Computed values

pristine (100) surface of TiN, tricarbonyl(trimethylenemethane)ruthenium adsorbed on a full inhibitor layer of benzaldehyde (bound by benzaldehyde → benzaldehyde*; 2.2 per nm²), A = 1.78 nm², P = 10 Pa by transition-state theory on optB88-vdW//r2SCAN+rVV10 (remark: not checked against measurements; with estimated vibrations) -> log10 of the equilibrium fractional coverage by the intact molecule, ignoring reactions (250 °C) -9.7
bare W(110), Si2Cl6 adsorbed on a full inhibitor layer of aniline (bound by aniline → C6H6N* + ½ H2; 2.7 per nm²), less one molecule per cell,, 1.48 nm² cell, gas at 10 Pa by transition-state theory on optB88-vdW//r2SCAN+rVV10 (remark: not checked against measurements; with estimated vibrations) -> log10 of the equilibrium fractional coverage by the intact molecule, ignoring reactions (400 °C) -7.1
a-HfO2 (6.7 OH/nm²), HfCl4 adsorbed on a full inhibitor layer of benzoic acid (bound by PhCOOH + OH* → C7H5O2* + H2O; 5.0 per nm²), less one molecule per cell,, A = 1.19 nm², P = 10 Pa by transition-state theory on rev-vdW-DF2//r2SCAN+rVV10 (remark: not checked against measurements; one patch of a glass that a learned potential made; with estimated vibrations) -> log10 of the equilibrium fractional coverage by the intact molecule, ignoring reactions (250 °C) -9.5
SiOCH, modeled as methylated amorphous SiO2 with 2.8 Si-CH3 and 1.4 OH per nm², bis(cyclopentadienyl)nickel adsorbed, A = 1.45 nm², P = 10 Pa by transition-state theory on HSE06-D3(BJ)//r2SCAN+rVV10 (remark: not checked against measurements; one patch of a glass that a learned potential made; the slab may have a lower form) -> log10 of the equilibrium fractional coverage by the intact molecule, ignoring reactions (250 °C) -6.6